Simulation summary

hexagonal LiCa2P (P63/mmc) was studied in r2SCAN+rVV10, where its calculated band gap E_g equals 0.00 eV.